Q: What does PBE give for MnCoC2O6 [R-3] (-1.5% biaxial strain in the (0001) plane)?
A: The a is 4.673 Å, the c-axis length is 15.64 Å, the D_calc is 3.939 g/cm^3, the average nearest-neighbor distance ⟨dNN⟩ is 1.467 Å, the d_min(O–first shell) is 1.298 Å and the maximum first-shell O–neighbour separation r_max is 1.298 Å.